crystal  case  method  distance between the cadmium and bromine atoms [Å]
gaseous CdBr⁺  singlet, cation of: cadmium monobromide  ωB97X-D3(BJ)  2.360